We ran RPBE//rev-vdW-DF2 on C2H4 adsorbed on the Rh (211) facet (remark: the same calculation in rev-vdW-DF2 missed its lab check on binding energies) and found that its harmonic free energy of adsorption at 10 Pa and 200 °C is 0.25 eV, its harmonic free energy of adsorption at 10 Pa and 300 °C is 0.49 eV and its harmonic free energy of adsorption at 10 Pa and 400 °C is 0.73 eV.